Simulation summary

| Compound | Space group | Theory | Remark | Mixing energy relative to ZrS and ZrSe in the P4/nmm structure [meV/atom] |
|---|---|---|---|---|
| Zr4SeS3 | I4mm, #107 | DFT (PBEsol) | doubtful | 21.51 |
| Zr2SeS | Imma, #74 | SCAN | doubtful: it includes the strain energy of another functional's geometry | 23.97 |